DFT results

Formula & Symmetry & Case & Method & Remark & Result \\
\hline
α-quartz SiO$_{2}$ & P3$_{2}$21, no. 154 & Mg–S defect pair (Mg$_\text{Si}$–S$_\text{O}$), charge 0, atom: O with 1 Si at 1.68 Å, 1 S at 1.74 Å and 1 Mg at 2.06 Å, 1.3 Å from the defect & r²SCAN & - & net Bader charge on O in the ground state -1.36 e; Bader charge difference Δq of O (defective minus pristine crystal) 0.26 e \\
monoclinic HfO$_{2}$ & - & interstitial C atom, charge +4, atom: O with 1 C at 1.39 Å and 3 Hf at 2.22 to 2.81 Å, 1.4 Å from the defect & r²SCAN & - & net Bader charge on O in the ground state -1.27 e; Bader charge difference Δq of O (defective minus pristine crystal) 0.02 e \\
amorphous Al2O3 with 7.2 F per nm² & - & surface O atom (bonded to 2 Al; 4.2 Å below the adsorbate-free surface's top heavy atom) beside intact adsorbed ZrCl4, coverage 0.90 per nm² & r2SCAN on r2SCAN+rVV10 geometries & one small patch, and a learned potential made the glass; the surface is metastable, as it has a lower form; a bond of the surface opens & net Bader charge of the oxygen atom in the ground state -1.66 e; Bader charge on O in the core-hole state, including the charge of the hole -0.94 e \\